Na2HfSi2O7 (P-1, triclinic), Hf on the Na site (Hf_Na), site 2i at 0.26 0.15 0.51 by r²SCAN with HSE06 band edges (remark: further charges may be stable) → emission width at 300 K (hole capture at charge +2) 0.71 eV
Hf0.25Mn0.75B2 (P6/mmm, hexagonal), random alloy by r²SCAN → mean sizes of spin moments in atomic spheres (Mn) 3.10 μB